First-principles data

r2SCAN ΔSCF on r2SCAN+rVV10 geometries gives a Si atom (bonded to 2 Cl, and to 3 Ru of the surface) of intact adsorbed SiCl2 on clean (0001) surface of ruthenium (surface coverage 0.99 nm⁻²) (remark: its lab check passed, but had no case like this; at best metastable, as a reacted form is lower) a core-level Si 2p3/2 binding energy (from the Fermi level, calibrated to one measured line) of 100.08 eV.

RPBE//rev-vdW-DF2 gives the reaction AlH(CH3)2* → Al(CH3)2* + H* on Al-terminated θ-CuAl2(001) (remark: this method puts whole depositions too far uphill) a reaction energy (each species adsorbed separately) of 0.51 eV.

HSE06 (relaxed in HSE06) predicts that the N_O defect in a-In-Zn-O (In/Zn = 1/1) (O site, pre-defect nearest-neighbor distances 1.93 Å (Zn), 1.95 Å (Zn), 2.05 Å (In), 2.18 Å (Zn)) (remark: a learned potential made the glass; not checked against measurements, and a related check on crystals missed; the RPA puts such levels lower in energy; one site in one model) has a transition level below conduction band (+1/-1) of 0.44 eV.

GGA-PBEsol gives Al on Ru's site in B2 RuAl in Pm-3m (remark: not checked against measurements) a relaxation volume of 3.2 Å³, a slope of the formation energy with tensile biaxial strain in the (001) plane of -46 meV/% and a slope of the formation energy with tensile strain under uniaxial stress along [100] of -16 meV/%.

ωB97X-D3(BJ) predicts that the transition state for the gas-phase abstraction reaction Ga(C2H5)3 + H → Ga(CH3CH)(C2H5)2 + H2 (on the doublet surface) has a magnitude of the imaginary frequency of 1375 cm-1, a total Hirshfeld charge on the first reactant's atoms of 0.04 e and a net spin population on the first reactant's atoms of 0.54.

r2SCAN-D4//PBE0-D3(BJ) gives the gas-phase reaction GeBr4 + H2O → GeBr3(OH) + HBr (remark: not checked against measurements) a reaction enthalpy at 298 K of 33.4 kJ/mol.

HSE06 on r2SCAN geometries gives a Ga atom (bonded to 5 O; 2.83 Å from the defect) at interstitial H (charge -1; as a hydroxyl; nearest metals In at 2.3 Å, Ga at 2.5 Å, In at 2.5 Å, Ga at 2.8 Å and Zn at 3.0 Å) in amorphous InGaZnO4 cooled from the melt at 3 K/ps (remark: such values missed their lab check; a learned potential made the glass; metals trap two of the electrons, and in HSE06 such forms are almost never as stable as charge +1) a quadrupole coupling C_Q of ⁷¹Ga of 27.3 MHz.

r2SCAN+rVV10 gives HCOOH/bixbyite-Y2O3(111) (clean surface) (molecular adsorption, coverage 0.52 nm⁻²) (remark: at best metastable, as a reacted form is lower in r2SCAN+rVV10) a deformation energy of the surface of 0.71 eV, a deformation energy of the adsorbate of 2.44 eV, an interaction energy of the deformed adsorbate and surface of -4.79 eV, a nonlocal dispersion term of the adsorption energy of -0.21 eV, a zero-point energy change on adsorption of 0.05 eV and a highest harmonic wavenumber of the adsorbate of 3815 cm-1.

r2SCAN with spin–orbit coupling predicts that LiAg2Al in Fm-3m, cubic (remark: not checked against measurements) has an electron-phonon coupling constant λ of 0.301, a transport electron-phonon coupling constant λ_tr of 0.313 and a logarithmic average phonon energy ω_log of 15.5 meV.

RPBE//r2SCAN+rVV10 gives the reaction Cl* + H* → HCl(g) (recombinative desorption) at the two atoms of one dimer (Ge-Cl and Ge-H) on otherwise H-covered germanium(001)-2×1, strained by −1.5% in-plane (surface supercell of 2.48 nm²) (remark: not checked against measurements) a reaction energy (to the separated products) of 1.41 eV, a reaction energy (to the adsorbed products, before desorption) of 1.45 eV and a desorption energy of the gaseous product of -0.04 eV.

ωB97X-D3(BJ) gives gaseous POI⁺ (doublet, cation of: iodooxophosphorus) a harmonic wavenumber (mode 1 of 3 in ascending order) of 131 cm-1, a harmonic wavenumber (mode 2 of 3 in ascending order) of 269 cm-1 and a harmonic wavenumber (mode 3 of 3 in ascending order) of 1418 cm-1.

r2SCAN-D4//ωB97X-D3(BJ) predicts that the gas-phase ion-pair formation e⁻ + SiMe(NEt2) → Si(NEt2)⁺ + CH3⁻ + e⁻ (remark: not checked against measurements) has a thermochemical threshold energy at 0 K of 9.13 eV.